Simulation summary

BaSr2Mg3O6 (C2) | HSE | shortest distance from Sr to its first shell of neighbours: 2.505 Å | longest distance from Sr to its first shell of neighbours: 2.537 Å
Be2HgZnTeSe3 (Cm), (001) plane strained biaxially by +1.6%, remaining dimensions unchanged | PET-MAD-S 1.6 (machine-learned potential) | energy relative to the unstrained cell: 4.838 meV/atom | mean in-plane stress, positive in tension: 2.044 GPa
RhPdAs (P-62m), under uniaxial strain of +2% in the [0001] direction | revTPSS | density of states within about 0.2 eV of the Fermi level: 0.278 states/eV per atom
Ti2NiAs (P21/m) | r²SCAN | density: 6.402 g/cm³ | mean distance to the nearest neighbour: 2.449 Å | lattice constant a: 5.000 Å | lattice constant b: 3.567 Å | lattice constant c: 7.094 Å | β of the conventional cell: 109.9 °
VFeCoGe (P4mm) | BLYP+SOC | calculated band gap: 0.00 eV
Al5InP2As4 (P3m1), under uniaxial strain of +2% in the [1-100] direction | TM | calculated smallest direct gap: 1.342 eV
Nb3Mo2VC2N4 (Cm) | HSE | volume: 10.2 Å³ per atom
ZrIrCo4 (F-43m), under uniaxial strain of +1% in the [001] direction | GGA-PBEsol | volume: 12.5 Å³ per atom
Al7As4Sb3 (R3), under uniaxial strain of +0.8% in the [0001] direction | mTASK | mean electron mass: 0.32 electron masses
ZrNbSi2Bi2 (P4mm) | HSE | calculated band gap: 0.00 eV
2H-YCuO2 (P63/mmc) | HSE | calculated band gap: 3.99 eV [experiment: YCuO2 (phase not stated): optical gap 3.5 eV]
Fe3Co5Pd2 (P3m1) | EAM (force field) | volume: 12.1 Å³ per atom